Computed values

| compound | symmetry | case | functional | remark | result |
|---|---|---|---|---|---|
| hexagonal gallium nitride | - | B substitutional on Ga adjacent to a N vacancy (B_Ga–V_N), net spin moment: 1 μB for charge +2, 0 μB for charge +1, metastable defect configuration for charge +1 | HISS + one-dimensional multiphonon theory with HSE06 coupling | one charge is never the lowest (negative U); from an extrapolated curve; other routes probably dominate; such values missed their lab check badly, and real capture can be far faster | σn (direct multiphonon, 300 K, q = +2) 3.4e-21 cm² |
| 4H-silicon carbide | No. 186 | Si-on-C antisite adjacent to a C vacancy (Si_C–V_C), C_k–C_k site pair, M(q = +2) = 0 μ_B, M(q = +1) = 1 μ_B | DD-r2SCAN + one-dimensional multiphonon theory with HSE06 coupling | such values missed their lab check badly, and real capture can be far faster | σp (direct multiphonon, 300 K, q = +1) 8.6e-20 cm² |
| diamond cubic silicon | - | C on a lattice site adjacent to an interstitial Cl atom (C_Si–Clᵢ), net spin moment: 1 μB for charge 0, 0 μB for charge -1, metastable defect configuration for charge -1 | HISS + one-dimensional multiphonon theory with HSE06 coupling | one charge would lose its carrier to a band; such values missed their lab check badly, and real capture can be far faster | σn (direct multiphonon, 300 K, q = 0) 2.3e-16 cm² |
| α-Al2O3 | R-3c | As on Al's site, net spin 1 μB at charge -1 and 0 μB at charge -2 | HSE06 + one-dimensional multiphonon theory | such values missed their lab check badly, and real capture can be far faster | σn (direct multiphonon, 300 K, q = -1) 2.6e-18 cm²; σn (direct multiphonon, 150 K, q = -1) 6.9e-19 cm²; σn (direct multiphonon, 450 K, q = -1) 4.5e-18 cm²; direct multiphonon rate coefficient for electron capture at T = 300 K into the defect with initial charge q = -1 4.9e-11 cm³/s; activation energy of the electron capture cross-section near 300 K, charge state -1 0.04 eV |
| monoclinic hafnium oxide | - | Si substitutional on Hf adjacent to a Si substitutional on Hf (Si_Hf–Si_Hf), total magnetization (μB): 0 for q = 0, 1 for q = -1 | HISS + one-dimensional multiphonon theory with HSE06 coupling | one charge is never the lowest (negative U); one vibration describes it poorly; from an extrapolated curve; such values missed their lab check badly, and real capture can be far faster | σn (direct multiphonon, 300 K, q = 0) 1.5e-24 cm² |
| w-aluminum nitride | - | Sc substitutional on Al adjacent to an interstitial H atom (Sc_Al–Hᵢ), net spin moment: 0 μB for charge +1, 1 μB for charge 0, metastable defect configuration for charge 0 | HSE06 + one-dimensional multiphonon theory | one charge is never the lowest (negative U); the carrier changes its orbital on the way; from an extrapolated curve; such values missed their lab check badly, and real capture can be far faster | σn (direct multiphonon, 300 K, q = +1) 9e-14 cm²; σn (direct multiphonon, 150 K, q = +1) 2e-13 cm²; σn (direct multiphonon, 450 K, q = +1) 5.5e-14 cm²; direct multiphonon rate coefficient for electron capture at T = 300 K into the defect with initial charge q = +1 1.9e-06 cm³/s; activation energy of the electron capture cross-section near 300 K, charge state +1 -0.03 eV |
| B4 zinc oxide | - | Co substitutional on Zn (Co_Zn), total magnetization (μB): 4 for q = +1, 3 for q = 0 | HISS + one-dimensional multiphonon theory with HSE06 coupling | other routes probably dominate; such values missed their lab check badly, and real capture can be far faster | σp (direct multiphonon, 300 K, q = 0) 1.3e-17 cm² |
| anatase titanium dioxide | - | Sn substitutional on Ti (Sn_Ti), total magnetization (μB): 1 for q = +1, 0 for q = 0 | HISS + one-dimensional multiphonon theory with HSE06 coupling | the host also self-traps holes; such values missed their lab check badly, and real capture can be far faster | σp (direct multiphonon, 300 K, q = 0) 9.2e-15 cm² |
| beta-gallium oxide | - | N substitutional on O adjacent to a Ga vacancy (N_O–V_Ga), Ga site with 4 O neighbours at a mean 1.84 Å and O site with 3 Ga neighbours at a mean 1.91 Å, magnetic moment 1 μ_B at q = +3 and 0 μ_B at q = +2, metastable configuration at q = +2 | HSE06 + one-dimensional multiphonon theory | one charge is never the lowest (negative U); the same atoms are lower as another defect; it has rearranged away from the named sites; near or past the s-wave limit, so it only shows fast capture; such values missed their lab check badly, and real capture can be far faster | σn (direct multiphonon, 300 K, q = +3) 8.6e-13 cm²; σn (direct multiphonon, 150 K, q = +3) 1.5e-12 cm²; σn (direct multiphonon, 450 K, q = +3) 6.3e-13 cm²; direct multiphonon rate coefficient for electron capture at T = 300 K into the defect with initial charge q = +3 1.9e-05 cm³/s; activation energy of the electron capture cross-section near 300 K, charge state +3 -0.02 eV |
| beta-silicon nitride | - | O substitutional on N adjacent to an interstitial H atom (O_N–Hᵢ), 3-coordinate N site, mean N–Si bond length 1.74 Å, spin-only moments 0 μB (charge -2) and 1 μB (charge -3), charge -2 in a higher-lying local minimum | HISS + one-dimensional multiphonon theory with HSE06 coupling | it has rearranged away from the named sites; one charge is never the lowest (negative U); the pair isn't bound at some charges; the repulsion is overstated; such values missed their lab check badly, and real capture can be far faster | σn (direct multiphonon, 300 K, q = -2) 2.4e-23 cm² |